Calculated properties

- amorphous SiO2 with 1.4 free OH per nm², etch step (*O)2Si(OH)2 + H2O(g) → (*O)Si(OH)3 + *OH (H2O breaking the Si-O back bond, with a neighbouring group of the surface as the proton's relay; once the site has reacted with 1 H2O), at the Si that starts bonded to O at 1.61, O at 1.63, O at 1.63 and O at 1.64 Å, whose 1.63 Å bond breaks, 1.45 nm² cell: HSE06-D3(BJ)//r2SCAN+rVV10 (remark: one patch of a glass that a learned potential made; one site of one small amorphous model; the surface is metastable, as it has a lower form) calculated initial thin-slab band gap including surface states 7.10 eV, position of the slab's highest filled level prior to reaction, with the vacuum level set to zero -8.76 eV, lowest unoccupied orbital energy of the initial slab on the absolute vacuum scale -1.66 eV